Compound & Symmetry & Case & Method & Remark & Result \\
\hline
wurtzite AlN & P6_3mc, no. 186 & N_i, spin magnetic moments of 1 and 2 μB in charge states +2 and +1, respectively & DFT-r2SCAN & one charge would lose its carrier to a band; such barriers missed their lab check, and real ones can be far lower & classical capture barrier from the configuration-coordinate curves (hole capture at charge +1) 0.23 eV \\
gaseous Sn(SMe)4 & - & name: tetrakis(methanethiolato)tin & binary-encounter-Bethe (BEB) theory on G0W0 levels//ωB97X-D3(BJ) & not checked against measurements & total electron-impact ionization cross section at 10 eV 0.709 Å²; total electron-impact ionization cross section at 12 eV 3.08 Å²; total electron-impact ionization cross section at 15 eV 7.46 Å²; total electron-impact ionization cross section at 20 eV 15.4 Å²; total electron-impact ionization cross section at 30 eV 25.7 Å²; total electron-impact ionization cross section at 50 eV 32.6 Å² \\
ZrHfO4 & Pc, no. 7 & S_O, O site, 2 Hf + 1 Zr neighbours at a mean 2.11 Å, net moment 1 μB at charge +3 and 0 μB at charge +2, metastable form at charge +3 & HISS & one charge is never the lowest (negative U); such values missed their lab check & relaxation energy (charge +3, from the geometry of charge +2) 1.07 eV; Huang Rhys factor (charge +3, from the geometry of charge +2) 31; effective phonon energy (charge +3, along the +3/+2 configuration coordinate) 28 meV; relaxation energy (charge +2, from the geometry of charge +3) 1.46 eV; Huang Rhys factor (charge +2, from the geometry of charge +3) 41; effective phonon energy (charge +2, along the +3/+2 configuration coordinate) 31 meV \\
diffusion of the pair of substitutional Cl and a vacancy on Ru sites along the Σ5 (310)[001] symmetric tilt grain boundary in CsCl-type RuAl & - & - & DFT-PBEsol & not checked against measurements & migration barrier (along [001]) 1.41 eV \\
SiI2CH3* → SiICH3* + I* on C49 TiSi2(021) (Si-terminated, a < c < b setting) & - & - & r2SCAN+rVV10//rev-vdW-DF2 & not checked against measurements & reaction energy (each species adsorbed separately) -0.87 eV \\
α-quartz SiO2(0001) (bare, siloxane-bridged surface, no silanols) & - & etch step (*O)3SiF + H2O(g) → (*O)2SiF(OH) + *OH (H2O breaking the Si-O back bond; once the site has reacted with 1 HF), lateral cell size: 1.44 nm² & HSE06-D3(BJ)//r2SCAN+rVV10 & one edge is a state of the slab's back & calculated gap of the thin slab with its surface states (before the step) 7.43 eV; highest occupied level of the slab (before the step, relative to vacuum) -9.56 eV; lowest unoccupied level of the slab (before the step, relative to vacuum) -2.13 eV; calculated gap of the thin slab with its surface states (at the transition state) 7.27 eV; calculated gap of the thin slab with its surface states (with the products adsorbed) 7.13 eV \\
lithium-doped cubic rocksalt Zn0.67Mg0.33O (8.33% of cation sites) with a compensating oxygen deficiency of 4.17% of the O sites & - & no applied stress, one SQS realization with cell contents Zn28Mg16Li4O46 & DFT (LDA) & the same calculation in r2SCAN+rVV10 missed its lab check & energy relative to the wurtzite phase -11.2 meV per formula unit \\
Si(100)-(2×1) with one Si–OH and one Si–H on every dimer (same-side OH ordering along the row) & - & reaction O-H* + O-Sn(NMe2)3* → (O)2Sn(NMe2)2* + HNMe2 (later ligand exchange; following O-H* + Sn(NMe2)4 → O-Sn(NMe2)3* + HNMe2; the grafted Sn is bonded to one O of the surface), computational cell spanning 1.18 nm^2 & HSE06-D3(BJ)//r2SCAN+rVV10 & r2SCAN+rVV10 missed its lab check on barriers; may be largely strain & activation barrier 0.37 eV; reverse barrier (from the adsorbed products) 0.51 eV; overall barrier (largest rise from any state to a later one, desorption included) 0.50 eV \\
bixbyite In2O3 & Ia-3, no. 206 & (N_O–Zn_In) defect complex, charge +4, C1 symmetry, local vibrational mode: the 3rd highest of 4 found about its light atoms & HSE06 at r2SCAN's lattice & its lab check passed, but had no case like this; the defect has a further local mode, which wasn't calculated & harmonic wavenumber 835 cm-1 \\
rutile TiO2 & P4_2/mnm, no. 136 & Rh_Ti, spin magnetic moments of 1 and 0 μB in charge states 0 and -1, respectively & DFT-r2SCAN & depends on the cell's size; this method missed its lab check & transition level above valence band (0/-1) 0.72 eV; transition level below conduction band (0/-1) 1.49 eV \\
monoclinic ZrO2 & P2_1/c, no. 14 & (Ge_Zr–Hf_Zr) defect complex, charge +1, spin 1/2, about C1 symmetry, nucleus: Hf with 7 O at 2.02 to 2.26 Å, part of the defect, 2.13 Å from the atom with the most spin & DFT-HSE06 & the isotropic part lacks core polarization & principal ¹⁷⁷Hf hyperfine value (smallest in size) -19.7 MHz; principal ¹⁷⁷Hf hyperfine value (middle in size) -21.0 MHz; principal ¹⁷⁷Hf hyperfine value (largest in size) -22.4 MHz \\
Ga on As's site near the interface of Al2O3 on cation-terminated In0.5Ga0.5As(001) & - & 0.7 Å into the In0.5Ga0.5As from interface 2, the lower cation-terminated (001) face of In0.5Ga0.5As against Al2O3, at a site bonded to 2 Ga + 2 In & TASK & one site in one model; a metastable level in HSE06; includes a wider rearrangement of the stack; not converged with the cell's size; its depth differs with its charge; the same calculation in HSE06 missed its lab check & transition level above valence band of In0.5Ga0.5As (0/-1) 0.73 eV \\
gas-phase dissociation TiCl3(hfac)⁺ → TiCl3 + hfac⁺ (rearranged) & - & hfac: hexafluoroacetylacetonato & ωB97M-V//ωB97X-D3(BJ) & not checked against measurements & dissociation energy at 0 K 3.49 eV \\
β-Si3N4(10-10) (clean starting surface, H(ads) surface density 13.6 nm⁻²) & - & in-plane supercell area: 1.32 nm2 & r2SCAN+rVV10 & a rebuilt layer, which a real surface needn't reach & highest occupied level of the slab's upper half (relative to vacuum) -5.25 eV; lowest unoccupied level of the slab's upper half (relative to vacuum) -0.51 eV \\
C diffusion along the coincidence interface of Cu(111) with two sheets of graphene & - & graphene strained by -1.5% and -1.5% to fit a 12:13 surface-cell match at 16.1° rotation & RPBE+D4 & the same calculation in r2SCAN missed its lab check; an idealized interface; its electronic state is unsure; its dispersion energy is unsure & segregation energy from its most stable site in bulk Cu (negative if bound) -0.30 eV \\
oxygen vacancy near the HfO2/GaN(0001) interface & - & 0.8 Å into the amorphous HfO2 from interface 1, the Ga face, (0001), of GaN against HfO2, total charge +1, reaction: H in the O vacancy → the vacancy + H on a nearby anion & HISS + transition-state theory with a kT/h prefactor & one path at one site in one model; not checked against measurements & log10 of the zero-point-corrected forward rate per second (at 125 °C) -14.9; log10 of the zero-point-corrected forward rate per second (at 400 °C) -3.3 \\